Calculated properties

## Sr2ZrRuO6 (I4/m)
DFT (PBEsol) results
volume: 13 Å³ per atom